Calculated properties

formula  symmetry  theory  ΔHf [eV per atom]
monoclinic Tl3AtCl2  C2/c  r²SCAN+rVV10  -0.9
C12H12AgK5N2O22S4  P-1  r²SCAN+rVV10  -0.9
monoclinic K2AuH3  C2/c  r²SCAN  -0.3
rhombohedral BiPa3S8  R-3m  r²SCAN+rVV10  -1.5
monoclinic La2RuCu2  C2/m  r²SCAN  -0.2
trigonal CsIrV2O8  P-3  r²SCAN  -2.0
monoclinic Ca2AuGa2  C2/m  r²SCAN  -0.7
hexagonal BaTa4O11  P6322  r²SCAN  -3.2
tetragonal Nb2B  I4/mcm  r²SCAN  -0.5
monoclinic C4H14O8P2Zn  C2/c  r²SCAN+rVV10  -1.0
monoclinic Ba4AsSe2I  P2/m  r²SCAN+rVV10  -2.0
monoclinic Ag3(O2)F2  C2/m  r²SCAN  -0.6
trigonal PbIBr  P3m1  r²SCAN+rVV10  -0.9
monoclinic PbGe(PO4)2  C2/m  r²SCAN  -2.1
triclinic BaNbF6  P-1  r²SCAN  -3.7
orthorhombic La5RhSb2  Pnma  r²SCAN+rVV10  -1.0